First-principles data

GGA-PBEsol predicts that orthorhombic EuHgGeSe4 [Ama2] (remark: doubtful) has a max. atomic spin moment m_s of 6.783 μB.
N12-SX gives a (110) film of K2NiO2 (about 11 Å thick, with Co for the outermost Ni) a max. atomic spin moment m_s of 2.410 μB.
MS2 gives Ag incorporated on the Si sublattice (site 1 of 2) in 4H-SiC [P6_3mc] (6.25% Ag-doped) a max. atomic spin moment m_s of 0.151 μB.
HSEsol predicts that a tetragonal CuSO4(101) slab [P-42c] (3.9 Å slab) has a max. atomic spin moment m_s of 0.722 μB.
HSE12 gives trigonal TlCdCrCl6 [P312] a max. atomic spin moment m_s of 2.901 μB.
HSE12s predicts that cubic TiVRuSn [F-43m] has a max. atomic spin moment m_s of 2.729 μB.
HISS gives orthorhombic LaNiO3 [Imma] a max. atomic spin moment m_s of 1.280 μB.
r2SCAN+rVV10 predicts that NaFeSO4F [P-1] has a max. atomic spin moment m_s of 3.478 μB.
HSEsol gives a neutral Ir-on-In antisite (7-fold site) in cubic Ir3In7 [Im-3m] (40-atom simulation cell) a max. atomic spin moment m_s of 0.677 μB.
HSEsol predicts that orthorhombic Ni5Si [Cmmm] has a max. atomic spin moment m_s of 0.793 μB.
HSE06 predicts that orthorhombic TbCoO3 [Pnma] has a max. atomic spin moment m_s of 5.886 μB.
GGA-PBEsol predicts that the (001) surface of wolframite-type NiMoO4 [P2/c] (4.9 Å film) (remark: not the ground state) has a max. atomic spin moment m_s of 1.463 μB.
r²SCAN gives the (001) surface of Ca2RhF8 [C2/m] (8.5 Å film) a max. atomic spin moment m_s of 0.623 μB.
HISS gives Co substituting for Cu (site 1 of 2) in Sr2Cu3O5 [Cmmm] (1 in 12) a max. atomic spin moment m_s of 2.576 μB.
r2SCAN+rVV10 gives orthorhombic BaMnF4 [Cmc2_1] (remark: not the ground state) a max. atomic spin moment m_s of 4.395 μB. Experimentally, it has an ordered moment of 4.8 μB (for Mn, neutron diffraction).
r2SCAN+rVV10 gives a cubic MnTiF6(001) slab [Fm-3m] (11.9 Å slab) a max. atomic spin moment m_s of 4.402 μB.